DFT results

According to r²SCAN with semicore states, a Zn atom (bonded to 4 O at 1.88 to 2.36 Å) in InGaZnO4 quenched into the amorphous state at 3 K ps⁻¹ (defect-free, quenched sample 3) (remark: such values missed their lab check; a learned potential made the glass) has a ⁶⁷Zn NQCC (C_Q) of 40.7 MHz.